DFT results

Formula	Symmetry	Method	Average Drude plasma frequency [eV]
Pt₃InH	Pm-3m, #221	r2SCAN, from the Fermi surface	1.68
MgHfBi	I4/mmm	r2SCAN, from the Fermi surface	4.46